cubic yttrium oxide (Ia$\bar{3}$), Zr-Al pair (ZrY–AlY); HSE06 hybrid DFT; binding energy E$_b$ for (Al$_{\mathrm{Y}}$–Zr$_{\mathrm{Y}}$)$^{+2}$ formed from Al$_{\mathrm{Y}}^{+1}$ + Zr$_{\mathrm{Y}}^{+1}$ (positive means attraction) -0.02 eV; binding energy E$_b$ for (Al$_{\mathrm{Y}}$–Zr$_{\mathrm{Y}}$)$^{+1}$ formed from Al$_{\mathrm{Y}}^{0}$ + Zr$_{\mathrm{Y}}^{+1}$ (positive means attraction) 0.19 eV; binding energy E$_b$ for (Al$_{\mathrm{Y}}$–Zr$_{\mathrm{Y}}$)$^{0}$ formed from Al$_{\mathrm{Y}}^{0}$ + Zr$_{\mathrm{Y}}^{0}$ (positive means attraction) 0.28 eV; binding energy E$_b$ for (Al$_{\mathrm{Y}}$–Zr$_{\mathrm{Y}}$)$^{-1}$ formed from Al$_{\mathrm{Y}}^{-1}$ + Zr$_{\mathrm{Y}}^{0}$ (positive means attraction) 0.27 eV